DFT results

We ran r2SCAN meta-GGA on Cl substituting for Mo at the coincidence interface of tetragonal MoSi2(110) with Si-terminated 3C-SiC(111) (one solute per 0.71 nm² of interface, lattice-matched at 4:9 surface cells with a 0.1° twist, mismatch strain of -2% and -2.3% taken up by SiC) (remark: not checked against measurements; an idealized interface, with no sites tried inside the SiC) and found that its free-surface segregation energy from a substitutional site in bulk MoSi2 (negative if bound) (solute on the MoSi2 fracture surface) is -6.85 eV.
We ran r2SCAN meta-GGA on Mo substituting for Si at the coincidence interface of tetragonal MoSi2(110) with Ti-terminated TiN(111) (one antisite atom per 0.71 nm², matched at 4:9 surface cells, rotated by 0.1°, TiN strained by 0.9% and 0.6%) (remark: not checked against measurements; an idealized interface, with no sites tried inside the TiN; the conductor would break within itself first) and found that its free-surface segregation energy from a substitutional site in bulk MoSi2 (negative if bound) (antisite atom on the TiN fracture surface) is -0.57 eV.
We ran r2SCAN meta-GGA on S substituting for Mo at the coincidence interface of tetragonal MoSi2(110) with β-Si3N4(0001) (one solute per 0.53 nm² of interface, lattice-matched at 3:1 surface cells with a 29.9° twist, mismatch strain of 3.1% and 2.8% taken up by Si$_3$N$_4$) (remark: not checked against measurements; an idealized interface, with no sites tried inside the Si3N4; the fracture surfaces are metastable; includes a transfer of charge that parted faces wouldn't have) and found that its free-surface segregation energy from a substitutional site in bulk MoSi2 (negative if bound) (solute on the Si3N4 fracture surface) is -4.53 eV.